- Al1 Mn1 S1 Sb1 (R3m): r2SCAN (remark: not the ground state) maximum site-projected spin moment 4.449 μ_B
- Cr1 O4 S1 (C2/c): LC-ωPBE maximum site-projected spin moment 3.687 μ_B, median optical transition energy 20.39 eV
- Cd3 Mg4 Mn1 S4 Te4 (Cm), uniaxially strained by +4.5% along [010], zero transverse strain: HSE06 maximum site-projected spin moment 4.527 μ_B
- Rb2MnBr4 (Fmmm), +2% uniaxial strain along [001]: B1WC maximum site-projected spin moment 4.481 μ_B